HCl(a) → Cl(a) + H(a) on the Mo(110) surface predosed with nitrogen to a coverage of 8.0 atoms/nm², 1.12 nm² of surface per periodic cell | harmonic transition-state theory on optB88-vdW//rev-vdW-DF2 (remark: the same calculation in rev-vdW-DF2 missed its lab check on clean surfaces' barriers; any barrier to entering the layer is left out) | log10 of the unblocked reaction probability per gas-surface encounter at 300 °C (no blocking by the layer): -4.8
RuO2(a) → RuO(a) + O(a) on the Ru(0001) surface with a preadsorbed oxygen density of 3.9 atoms/nm², 1.02 nm² of surface per periodic cell | harmonic transition-state theory on rev-vdW-DF2 (remark: this method missed its lab check on clean surfaces' barriers; the layer rearranges into a higher form than its reference, and a lower one may exist; any barrier to entering the layer is left out) | log10 of the unblocked reaction probability per gas-surface encounter at 300 °C (no blocking by the layer): 0.0
formation of 2 O* from surface-bound O2 on the (111) facet of Ir with an adlayer of 3.1 acetylacetonate ligands per nm², 1.61 nm² cell, acac: acetylacetonate | harmonic transition-state theory on RPBE//rev-vdW-DF2 (remark: the layer has a lower arrangement that the search missed; the barrier may be far too high, as the path may not begin at the reactant's lowest pose; counts from the reactant's rearranged layer; the top may be too high, as its layer is in a higher form than the reactant's; the search may have missed a lower arrangement of the layer; any barrier to entering the layer is left out) | log10 of the unblocked reaction probability per gas-surface encounter at 300 °C (no blocking by the layer): -1.7
reaction Rh(C2H4)2(Cp)* → Rh(cyclo[CCHCHCHCH])(C2H4)2* + H* on Rh(111) precovered with 10.2 O per nm², 1.57 nm² of surface per periodic cell | harmonic transition-state theory on rev-vdW-DF2 (remark: this method missed its lab check on clean surfaces' barriers; any barrier to entering the layer is left out; may be too fast, as any rise to the separated fragments isn't counted) | log10 of the unblocked reaction probability per gas-surface encounter at 300 °C (no blocking by the layer): -0.1